Calculated properties

When the neutral Ge vacancy (V(Ge)) in Cu2GeSTe2 (Cm, no. 8) (30-atom cell, μi = μi(pure element)) is calculated with r2SCAN, the E_form is 0.9 eV. We ran r2SCAN on Zr3N2 (Immm, no. 71) and found that its volume per atom is 15 Å³ per atom.